Calculated properties

Mg4SiGeO8 (F-43m) | MACE-MPA-0 (machine-learned potential) | lowest zone-centre optic mode frequency (negative when imaginary) 190.8 1/cm
HfZrAg (I4mm) | PET-OMat-S (machine-learned potential) | lowest zone-centre optic mode frequency (negative when imaginary) 104.6 1/cm
Mo2RuNi (Pmmm) | PBEsol | lowest zone-centre optic mode frequency (negative when imaginary) 107.1 1/cm | EPC constant λ 0.651 | electronic MFP λe (T = 300 K) 5.097 nm
SnGeSeTe (R3m), at 1.5 GPa | r2SCAN | lowest zone-centre optic mode frequency (negative when imaginary) 65.33 1/cm | mean κ_lat (T = 300 K) 2.216 W/(m·K) | basal-plane (⊥ c) lattice thermal conductivity at T = 300 K 2.598 W/(m·K) | κL,c(300 K) 1.454 W/(m·K) | average κL at 300 K (isotopically pure) 2.252 W/(m·K)
Al3PAs2 (I-4m2) | r2SCAN | lowest zone-centre optic mode frequency (negative when imaginary) 103.0 1/cm | mean κ_lat (T = 300 K) 57.82 W/(m·K) | basal-plane (⊥ c) lattice thermal conductivity at T = 300 K 64.47 W/(m·K) | average κL at 300 K (isotopically pure) 57.82 W/(m·K)
K2PbHfTe4 (P2/m), at 0.5 GPa | r2SCAN | lowest zone-centre optic mode frequency (negative when imaginary) 38.21 1/cm
Ce4Mn4SiGe3 (I4mm), at 20 GPa | r2SCAN | lowest zone-centre optic mode frequency (negative when imaginary) 67.72 1/cm
Hf2SnS4Se2 (P3m1) | r2SCAN+D3(BJ) | lowest zone-centre optic mode frequency (negative when imaginary) 18.69 1/cm
Ga3Al2BP6 (P3m1), on the lattice of Ga3Al2BAs6 | r2SCAN | lowest zone-centre optic mode frequency (negative when imaginary) 58.66 1/cm
ScCo4Zn (F-43m), +3% uniaxial strain along [111] | r2SCAN | lowest zone-centre optic mode frequency (negative when imaginary) 119.8 1/cm
Li4RaSb2 (R-3m), -1% biaxial strain in the (0001) plane | r2SCAN | lowest zone-centre optic mode frequency (negative when imaginary) 60.91 1/cm
Ga7P4N3 (R3m) | PET-OMat-S (machine-learned potential) | lowest zone-centre optic mode frequency (negative when imaginary) 46.56 1/cm
TaPd3 (Pmmn) | HSE06 | lowest zone-centre optic mode frequency (negative when imaginary) 92.34 1/cm
CsNaCaH4 (I4mm) | r2SCAN (remark: doubtful: it relaxed to a cell whose proportions differ from the given one's by over 8%) | lowest zone-centre optic mode frequency (negative when imaginary) -162.1 1/cm | average high-frequency dielectric constant 2.836 | direction-averaged n(0) 1.684 | Δn (ne − no) -0.036
Bi4Sb2S3 (P-3m1), +2.25% biaxial strain in the (0001) plane, other dimensions held | rVV10 | lowest zone-centre optic mode frequency (negative when imaginary) -77.65 1/cm
Ta2VNi (P4/mmm) | HSE06 | lowest zone-centre optic mode frequency (negative when imaginary) 94.47 1/cm
dhcp Pd | HSE06 | lowest zone-centre optic mode frequency (negative when imaginary) 25.39 1/cm
GaAl2BN4 (I-4) | r2SCAN | lowest zone-centre optic mode frequency (negative when imaginary) 288.3 1/cm | mean κ_lat (T = 300 K) 73.91 W/(m·K) | basal-plane (⊥ c) lattice thermal conductivity at T = 300 K 77.31 W/(m·K) | κL,c(300 K) 67.11 W/(m·K) | average κL at 300 K (isotopically pure) 78.50 W/(m·K)
InGa2AlSb4 (R3m) | PET-MAD-S 1.6 (machine-learned potential) | lowest zone-centre optic mode frequency (negative when imaginary) 34.32 1/cm
FrCsPb2F6 (Fm-3m) | r2SCAN | lowest zone-centre optic mode frequency (negative when imaginary) -63.80 1/cm
BeHg2Zn2Te5 (R3m) | r2SCAN | lowest zone-centre optic mode frequency (negative when imaginary) 16.11 1/cm
Ag2Cu2TiS4 (I-42m) | PBEsol | lowest zone-centre optic mode frequency (negative when imaginary) 51.98 1/cm | average high-frequency dielectric constant 8.521 | mean κ_lat (T = 300 K) 1.050 W/(m·K) | basal-plane (⊥ c) lattice thermal conductivity at T = 300 K 1.228 W/(m·K) | κL,c(300 K) 0.694 W/(m·K) | average κL at 300 K (isotopically pure) 1.053 W/(m·K)
Sn4SSe3 (R-3m), -1.2% uniaxial strain along [1-100] | PBEsol | lowest zone-centre optic mode frequency (negative when imaginary) 35.76 1/cm
ZrTiZn4 (F-43m), +1.5% biaxial strain in the (001) plane | PET-OMat-S (machine-learned potential) | lowest zone-centre optic mode frequency (negative when imaginary) 93.00 1/cm
TaV2SiC4 (P3m1), -1% biaxial strain in the (10-10) plane | PET-OMat-S (machine-learned potential) | lowest zone-centre optic mode frequency (negative when imaginary) 61.96 1/cm
In2Sc3N5 (C2/m), on the lattice of Y2Sc3N5 | HSE06 | lowest zone-centre optic mode frequency (negative when imaginary) 111.9 1/cm
Cu2NiIn (P4/mmm) | r2SCAN | lowest zone-centre optic mode frequency (negative when imaginary) 120.6 1/cm
MgZr3 (I4/mmm), +1.5% biaxial strain in the (001) plane | r2SCAN | lowest zone-centre optic mode frequency (negative when imaginary) 109.6 1/cm
fluorite CaF2, +2% uniaxial strain along [110], other dimensions held | PBEsol | lowest zone-centre optic mode frequency (negative when imaginary) 224.9 1/cm | average high-frequency dielectric constant 2.311 | direction-averaged n(0) 1.520; vs experiment: unstrained CaF2 (Fm-3m): refractive index 1.434 (average index); unstrained CaF2 (fluorite, Fm-3m): electronic permittivity 2.06 (above 10^12 Hz)
K4CdBi2 (R-3m) | WC | lowest zone-centre optic mode frequency (negative when imaginary) 15.93 1/cm
Na3SbS4 (P-43m) | r2SCAN | lowest zone-centre optic mode frequency (negative when imaginary) 62.31 1/cm
RbAgTiF6 (P312), on the lattice of KAgTiF6 | r2SCAN+D3(BJ)-ATM | lowest zone-centre optic mode frequency (negative when imaginary) -61.74 1/cm | average high-frequency dielectric constant 2.327 | direction-averaged n(0) 1.526 | Δn (ne − no) -0.101